Simulation summary

Crystal; System; Theory; Remark; Result
Si(100)-(2×1), with one H on each dimer atom; "etch step F2(g) → F (on the site's neighbour Si) + F (on the site's own Si), with the surface's Si-Si parted (the first reaction of F2 near the Si-Si dimer bond of (*Si)2(*SiH)SiH; doped with As; As in place of a subsurface Si, two bonds from the site), 1.18 nm² cell"; r2SCAN+rVV10; "a state is metallic, and so sensitive to the k-mesh; its k-points omit Γ, so the gap may be too wide"; computed pre-reaction bandgap of the thin slab with surface states 0.00 eV
(0001) surface of β-Si3N4 terminated by F (6.0 nm⁻²) and NH (6.0 nm⁻²); "etch step (*N)2SiF2 + HCl(g) → (*N)SiClF2 + *NH (HCl breaking the Si-N back bond; once the site has reacted with 1 HF; the site also has a dative bond to *NH2), A_cell = 1.50 nm²"; HSE06-D3(BJ)//r2SCAN+rVV10; "one edge is a state of the slab's back; other bonds change too"; computed Eg of the thin slab with adsorbed products, surface states included 5.02 eV
AlN(10-10), with one NH2 on each top Al and one H on each top N; etch step *Al + *NH2 + HCl(g) + H2O(g) → *Al-Cl + H2O(g) + NH3(g) (HCl turning NH2 into NH3, with H2O as the proton's relay), 0.93 nm² cell; r2SCAN+rVV10; the saddle covers only a later part of the step; computed band gap of the thin slab at the transition state, including surface states 4.12 eV
H-passivated Si(001)-2×1; neutral Sb atom on Si's site, A_cell = 2.36 nm²; HSE06-D3(BJ)//r2SCAN+rVV10; "its electronic state is in doubt; its k-points omit Γ, so the gap may be too wide"; "computed Eg of the slab (surface states included) with Sb in layer 2 0.20 eV; highest occupied state of the slab with Sb in the second atomic layer, with respect to vacuum -3.60 eV; vacuum-aligned LUMO of the slab with antimony in the second atomic layer -3.40 eV"